DFT results

CeLaZn₄ in Imm2, orthorhombic (+0.75% biaxial strain parallel to (001)) was studied in MACE-MPA-0 (machine-learned potential), where its mean atomic volume equals 22.1 A^3/atom.